r²SCAN gives orthorhombic Mg4Sn3 in Immm a worst-axis ρ_0λ of 12.7 ×10⁻¹⁶ Ω m².
r²SCAN predicts that tetragonal Sr2Rh3CuSn4 in P-4m2 has a worst-axis ρ_0λ of 36.1 ×10⁻¹⁶ Ω m².
r²SCAN predicts that ZrRhGe in P-62m has a worst-axis ρ_0λ of 298 ×10⁻¹⁶ Ω m².
r2SCAN+rVV10 gives tetragonal Y5IrTe4 in I4/mmm a worst-axis ρ_0λ of 172 ×10⁻¹⁶ Ω m².
r²SCAN gives Ta3V8Mo in P3m1 a worst-axis ρ_0λ of 39.9 ×10⁻¹⁶ Ω m².
r²SCAN gives tetragonal Ca2AgAl7 in P4mm a worst-axis ρ_0λ of 197 ×10⁻¹⁶ Ω m².
r²SCAN predicts that hexagonal YbZnPb in P63mc has a worst-axis ρ_0λ of 86.9 ×10⁻¹⁶ Ω m².
r²SCAN gives monoclinic LaMg11Ag in C2/m a worst-axis ρ_0λ of 28.5 ×10⁻¹⁶ Ω m².
r2SCAN+U predicts that orthorhombic Ca8Mn6Ti2O23 in Pmm2 has a worst-axis ρ_0λ of 826 ×10⁻¹⁶ Ω m² and a spin polarization of the current of -11 %.
r²SCAN predicts that orthorhombic Ga3Al13 in Amm2 has a worst-axis ρ_0λ of 6.83 ×10⁻¹⁶ Ω m².
r²SCAN gives hexagonal LaMgNi2 in P63/mmc a worst-axis ρ_0λ of 20.3 ×10⁻¹⁶ Ω m².
r²SCAN gives orthorhombic Ti5As3 in Pnma a worst-axis ρ_0λ of 31.8 ×10⁻¹⁶ Ω m².